Simulation summary

formula	space group	system	theory	remark	result
Zr3TiTe8	C2/m	-	r2SCAN+D3(BJ)	-	cell parameter a 27.60 Å; lattice constant b 3.935 Å; unit cell dimension c 6.800 Å
TaMo3S6Se2	P-6m2	neutral S vacancy (site 2 of 3), 48-atom cell	rVV10	-	electronic density of states near the Fermi level (within about 0.4 eV) 0.284 states/eV per atom
Ga7Al3	C2/m	-	SOGGA	doubtful: it includes the strain energy of another functional's geometry	ΔHf 0.00 eV/atom
Ca10N4SeS3	P1	-	DD-RSH-CAM	-	calculated band gap 2.81 eV
Ca3Zn4	Immm	(010) surface plane, film thickness 4.4 Å	PBEsol	-	specific surface energy 0.83 J/m²
AcFBrI	-	neutral antisite I on the Br sublattice (I(Br)) in a sheet, 36 atoms per supercell	vdW-DF2	doubtful	IP 6.94 eV
Ca2CdO3	P-3m1	(10-10) surface plane, film thickness 5.9 Å	HSE06	-	calculated Eg (direct) 2.868 eV
BaRu2O6	Pbam	-	PBEsol	-	cell volume per atom 12.6 Å^3/atom